Calculated properties

hybrid DFT (HSE06) run on SnGe7B24 in Cm finished: computed band gap including spin-orbit coupling = 2.12 eV, mass per unit volume = 4.25 g/cm³, energy above the lowest-energy combination of other phases = 24 meV/atom